Calculated properties

Cl-covered W(110) surface (atomic Cl adlayer), surface cell area 1.14 nm² / RPBE//rev-vdW-DF2 (remark: at best metastable in rev-vdW-DF2; lies above a mixture of thinner and denser layers in rev-vdW-DF2) / adsorbate formation energy averaged over the layer, 13.2 nm⁻², with the chemical potential set by Cl2(g): -1.22 eV
CH3O-covered Si-terminated TaSi2(10-12), surface cell area 1.53 nm² / r2SCAN+rVV10//rev-vdW-DF2 (remark: not checked against measurements) / adlayer energy of formation normalized per adsorbate, 0.7 adsorbates per nm², reference gases CH4, H2O and H2: -0.22 eV / adlayer energy of formation normalized per adsorbate, 2.6 adsorbates per nm², reference gases CH4, H2O and H2: -0.12 eV / adlayer energy of formation normalized per adsorbate, 3.9 adsorbates per nm², reference gases CH4, H2O and H2: -0.07 eV / adlayer energy of formation normalized per adsorbate, 5.2 adsorbates per nm², reference gases CH4, H2O and H2: -0.04 eV / adlayer energy of formation normalized per adsorbate, 6.5 adsorbates per nm², reference gases CH4, H2O and H2: 0.01 eV
adlayer of TaCp on N-terminated ε-TaN(10-11), surface cell area 1.96 nm² / rev-vdW-DF2 (remark: not checked against measurements; a forced packing, past saturation) / average formation energy per adsorbed species at 4.6 per square nanometre, referred to solid tantalum and the gases CH4 and H2: 4.64 eV / average formation energy per adsorbed species at 5.1 per square nanometre, referred to solid tantalum and the gases CH4 and H2: 5.05 eV
an adlayer of OH on Si-terminated MnP-type RhSi(011) (axes b < a < c), 1.58 nm² cell / rev-vdW-DF2 (remark: not checked against measurements; the surface itself rearranges) / E_form per adsorbate (mean, 11.4 nm⁻², reference states H2O(g), H2(g)): -0.68 eV
an adlayer of CH3C on Al-terminated θ-CuAl2(001), 1.46 nm² cell / RPBE//rev-vdW-DF2 (remark: not checked against measurements; the surface itself rearranges; lies above a mixture of thinner and denser layers in rev-vdW-DF2) / E_form per adsorbate (mean, 4.1 nm⁻², reference states CH4(g), H2(g)): 1.97 eV / E_form per adsorbate (mean, 6.2 nm⁻², reference states CH4(g), H2(g)): 2.19 eV
CN-covered Si-terminated NbSi2(10-12), surface cell area 1.53 nm² / optB88-vdW//rev-vdW-DF2 (remark: not checked against measurements; the surface itself rearranges; lies above a mixture of thinner and denser layers in rev-vdW-DF2) / adlayer energy of formation normalized per adsorbate, 11.1 adsorbates per nm², reference gases CH4, NH3 and H2: 2.32 eV
B-covered Ni(111) surface (atomic B adlayer), surface cell area 0.85 nm² / r2SCAN+rVV10//rev-vdW-DF2 (remark: not checked against measurements; the surface itself rearranges) / E_form per adsorbate (mean, 7.1 nm⁻², reference states BH3(g), H2(g)): -1.24 eV
an adlayer of dmap on Ni-terminated δ-Ni2Si(100) (axes b < a < c), 1.57 nm² cell, dmap: 1-dimethylamino-2-propoxide / optB88-vdW//rev-vdW-DF2 (remark: not checked against measurements; a forced packing, past saturation) / adlayer energy of formation normalised per adsorbate, 3.8 adsorbates per nm², reference gases CH4, H2O, NH3 and H2: 3.81 eV
Br-covered Mo(321) surface (atomic Br adlayer), surface cell area 1.11 nm² / rev-vdW-DF2 / adsorbate formation energy averaged over the layer, 0.9 nm⁻², with the chemical potential set by Br2(g): -3.00 eV / adsorbate formation energy averaged over the layer, 2.7 nm⁻², with the chemical potential set by Br2(g): -3.05 eV / adsorbate formation energy averaged over the layer, 4.5 nm⁻², with the chemical potential set by Br2(g): -2.90 eV / adsorbate formation energy averaged over the layer, 5.4 nm⁻², with the chemical potential set by Br2(g): -2.86 eV / adsorbate formation energy averaged over the layer, 6.3 nm⁻², with the chemical potential set by Br2(g): -2.76 eV / adsorbate formation energy averaged over the layer, 7.2 nm⁻², with the chemical potential set by Br2(g): -2.67 eV
SiCl-covered Si-terminated Mo3Si(110), surface cell area 1.35 nm² / optB88-vdW//rev-vdW-DF2 (remark: not checked against measurements; at best metastable in rev-vdW-DF2; lies above a mixture of thinner and denser layers in rev-vdW-DF2) / adlayer energy of formation normalized per adsorbate, 10.3 adsorbates per nm², reference gases SiH4, HCl and H2: -1.01 eV / adlayer energy of formation normalized per adsorbate, 11.1 adsorbates per nm², reference gases SiH4, HCl and H2: -0.86 eV
Hf/N-terminated HfN(100) with an adlayer of C atoms, surface cell area 1.03 nm² / RPBE//rev-vdW-DF2 (remark: not checked against measurements; the program warned about an electronic state) / E_form per adsorbate (mean, 1.0 nm⁻², reference states CH4(g), H2(g)): 2.94 eV / E_form per adsorbate (mean, 3.9 nm⁻², reference states CH4(g), H2(g)): 2.75 eV / E_form per adsorbate (mean, 5.8 nm⁻², reference states CH4(g), H2(g)): 2.98 eV
BH* on Co(0001), surface cell area 0.85 nm² / rev-vdW-DF2 (remark: not checked against measurements) / E_form per adsorbate (mean, 21.2 nm⁻², reference states BH3(g), H2(g)): -1.34 eV / E_form per adsorbate (mean, 23.5 nm⁻², reference states BH3(g), H2(g)): -1.23 eV
Ir(111) surface with an ethylcyclopentadienyl adlayer, surface cell area 1.61 nm² / optB88-vdW//rev-vdW-DF2 (remark: not checked against measurements) / E_form per adsorbate (mean, 0.6 nm⁻², reference states CH4(g), H2(g)): 4.70 eV / E_form per adsorbate (mean, 1.2 nm⁻², reference states CH4(g), H2(g)): 4.80 eV / E_form per adsorbate (mean, 1.9 nm⁻², reference states CH4(g), H2(g)): 4.87 eV / E_form per adsorbate (mean, 2.5 nm⁻², reference states CH4(g), H2(g)): 4.94 eV / E_form per adsorbate (mean, 3.1 nm⁻², reference states CH4(g), H2(g)): 5.52 eV
adlayer of dmpd on Ru(10-11), 1.59 nm² cell, dmpd: 2,4-dimethylpentadienyl / optB88-vdW//rev-vdW-DF2 (remark: not checked against measurements; a forced packing, past saturation) / E_form per adsorbate (mean, 3.2 nm⁻², reference states CH4(g), H2(g)): 5.23 eV / E_form per adsorbate (mean, 3.8 nm⁻², reference states CH4(g), H2(g)): 5.89 eV
CH3C-covered Al-terminated Al3Ti(110), surface cell area 1.4 nm² / rev-vdW-DF2 (remark: not checked against measurements) / E_form per adsorbate (mean, 0.7 nm⁻², reference states CH4(g), H2(g)): 1.90 eV / E_form per adsorbate (mean, 2.9 nm⁻², reference states CH4(g), H2(g)): 1.94 eV / E_form per adsorbate (mean, 4.3 nm⁻², reference states CH4(g), H2(g)): 2.00 eV / E_form per adsorbate (mean, 5.0 nm⁻², reference states CH4(g), H2(g)): 2.06 eV
adsorbed SiH3 layer on Sc/Si-terminated ScSi(010) (lattice constants c < a < b), surface cell area 1.16 nm² / rev-vdW-DF2 (remark: not checked against measurements) / E_form per adsorbate (mean, 6.0 nm⁻², reference states SiH4(g), H2(g)): -0.70 eV / E_form per adsorbate (mean, 6.9 nm⁻², reference states SiH4(g), H2(g)): -0.56 eV / E_form per adsorbate (mean, 7.7 nm⁻², reference states SiH4(g), H2(g)): -0.48 eV